{"formula": "SiH(NMe2)3 adsorbed on hydroxylated monoclinic HfO2(-111), with 2.3 terminal OH, 2.3 bridging OH and 2.3 H2O per nm²", "case": "coverage 0.76 per nm², intact", "xc": "r2SCAN+rVV10", "E_def,surf [eV]": 0.21, "adsorbate preparation energy [eV]": 0.20, "interaction energy between the distorted adsorbate and distorted surface [eV]": -1.39, "non-local dispersion part of the adsorption energy [eV]": -0.61}
{"formula": "(0001) face of beta-Si3N4 carrying 6.0 NH2 sites and 6.0 NH sites per nm²", "case": "band of the wag of NH2 bonded to N (mixed with the N-N stretch of NH2 bonded to N; one mode per cell) at the reacting site after the step N-MoF5* + N2H4 → N-MoF4(NHNH2)* + HF (earlier: MoF6 binds at N-H and loses F as HF; one surface proton had also moved), 1.5 nm² cell", "xc": "rev-vdW-DF2", "remark": "such values missed their lab check in r2SCAN+rVV10; the product may have lower forms", "band position (harmonic approximation) [cm-1]": 837}